DFT results

optB88-vdW//rev-vdW-DF2 gives an adlayer of acac on Si-terminated PtSi(011) (axes b < a < c) (1.58 nm² cell, acac: acetylacetonate) (remark: not checked against measurements; the program warned about an electronic state) a ΔE_f per adsorbate at θ = 2.5 nm⁻² (ref. CH4(g), H2O(g), H2(g)) of 3.15 eV.
rev-vdW-DF2 predicts that C adatom layer on RhAl(110) terminated by both Al and Rh atoms (in-plane cell area 1.01 nm²) (remark: not checked against measurements; the surface itself rearranges; at best metastable in rev-vdW-DF2) has an E_form per adsorbate (mean, 7.9 nm⁻², reference states CH4(g), H2(g)) of 3.30 eV, an E_form per adsorbate (mean, 10.9 nm⁻², reference states CH4(g), H2(g)) of 3.46 eV and an E_form per adsorbate (mean, 11.9 nm⁻², reference states CH4(g), H2(g)) of 3.56 eV.
optB88-vdW//rev-vdW-DF2 gives the CH3O* adlayer on Si-terminated ZrSi2(021) (cell axes c < a < b) (in-plane cell area 0.92 nm²) (remark: not checked against measurements; the surface itself rearranges; lies above a mixture of thinner and denser layers in rev-vdW-DF2) a ΔE_f per adsorbate at θ = 4.4 nm⁻² (ref. CH4(g), H2O(g), H2(g)) of -0.34 eV.
RPBE//rev-vdW-DF2 predicts that CH adlayer on the Si-terminated WSi2(112) surface (tetragonal phase) (in-plane cell area 1.24 nm²) (remark: not checked against measurements) has an E_form per adsorbate (mean, 0.8 nm⁻², reference states CH4(g), H2(g)) of 1.14 eV, an E_form per adsorbate (mean, 3.2 nm⁻², reference states CH4(g), H2(g)) of 1.23 eV and an E_form per adsorbate (mean, 9.6 nm⁻², reference states CH4(g), H2(g)) of 1.70 eV.
rev-vdW-DF2 predicts that NH-covered Al-terminated NiAl(100) (in-plane cell area 1.0 nm²) (remark: not checked against measurements; the surface itself rearranges; lies above a mixture of thinner and denser layers in rev-vdW-DF2) has an E_form per adsorbate (mean, 4.0 nm⁻², reference states NH3(g), H2(g)) of -1.27 eV.
r²SCAN+rVV10//rev-vdW-DF2 gives CN/CoSi(100), Co/Si-terminated surface (in-plane cell area 1.17 nm²) (remark: not checked against measurements; the surface itself rearranges; the slab's lower magnetic state isn't used) a ΔE_f per adsorbate at θ = 8.5 nm⁻² (ref. CH4(g), NH3(g), H2(g)) of 2.84 eV.
optB88-vdW//rev-vdW-DF2 gives atomic F adlayer on Al-terminated Al3Ta(110) (in-plane cell area 1.4 nm²) (remark: not checked against measurements; the surface itself rearranges) an average formation energy per adsorbate at a coverage of 10.8 nm⁻², relative to gas-phase F2 of -4.48 eV.
RPBE//rev-vdW-DF2 gives (CH3)3CN-covered Si-terminated NbSi2(10-12) (in-plane cell area 1.53 nm²) (remark: not checked against measurements; the surface itself rearranges; may be far too high, as forms that rebuild the surface were set aside) a ΔE_f per adsorbate at θ = 4.6 nm⁻² (ref. CH4(g), NH3(g), H2(g)) of 5.02 eV.